Simulation summary

Compound, Symmetry, System, Method, Result
Ba1 Rh2 Zn1, R-3m, "(11-20) surface plane, 6.6 Å thick", r2SCAN meta-GGA, calculated energy band gap 0.00 eV
As1 Bi3 P1 Sc5, Imm2, -, r2SCAN meta-GGA, electronic DOS in a window of about ±0.4 eV centered on the Fermi energy 0.215 states/eV per atom; alloy formation enthalpy from the Immm parent compounds Sc5PBi4 and Sc5PAs4 15.53 meV/atom
In2SeS4, C2/m, -, rev-vdW-DF2, effective mass of electrons 0.29 mₑ
Mo2 Ta1 W5, I4/mmm, "neutral missing tungsten atom (next to 8 W), cell size N_atoms = 32", DFT (PBEsol), electronic DOS in a window of about ±0.4 eV centered on the Fermi energy 0.516 states/eV per atom
Ti4C3Ge, P63/mmc, -, DFT (PBEsol), K0 203 GPa
Ag3 As2 K3, R-3m, -, r2SCAN meta-GGA, elastic stiffness constant C44 13.27 GPa; VRH Poisson's ratio 0.303; polycrystalline longitudinal sound velocity 3.100 km/s; transverse sound velocity vt of the polycrystalline aggregate 1.649 km/s; Debye temperature derived from elastic moduli 181.4 K
Mg2 Pd3 Sb1, P-3m1, -, mBEEF, electronic DOS in a window of about ±0.2 eV centered on the Fermi energy 0.347 states/eV per atom
Co2 O7 V2, C2/m, "(010) surface plane, 4.2 Å thick", HSE06 hybrid DFT, calculated energy band gap 3.49 eV